Computed values

DFT-PBEsol run on CsCl-type CuPd, under biaxial strain of +2% in the (001) plane, other dimensions fixed finished: lowest zone-centre optic mode frequency (negative when imaginary) = 201.1 cm-1
SevenNet-0 (machine-learned potential) run on TaNb4N5 (space group R-3m) finished: lowest zone-centre optic mode frequency (negative when imaginary) = 50.42 cm-1
PBE+D3(BJ) run on ordered Ge0.75Si0.25 (space group P3m1, trigonal) finished: lowest zone-centre optic mode frequency (negative when imaginary) = 53.13 cm-1
PET-MAD-S 1.6 (machine-learned potential) run on Hf2Ti2C3N (space group R3m) finished: lowest zone-centre optic mode frequency (negative when imaginary) = 90.80 cm-1
DFT-PBE run on Mg2Cd2Se3Te (space group P3m1), +3.6% biaxial strain in the (0001) plane finished: lowest zone-centre optic mode frequency (negative when imaginary) = 31.02 cm-1
PET-OMat-S (machine-learned potential) run on ordered PbSe0.5Te0.5 (space group P3m1, trigonal) finished: lowest zone-centre optic mode frequency (negative when imaginary) = 29.37 cm-1
DFT-PBEsol run on ordered Na0.5Li2.5Bi (space group P3m1, trigonal) finished: lowest zone-centre optic mode frequency (negative when imaginary) = 37.39 cm-1
DFT-r2SCAN run on InC (space group P63mc), on the lattice of InN finished: lowest zone-centre optic mode frequency (negative when imaginary) = 71.56 cm-1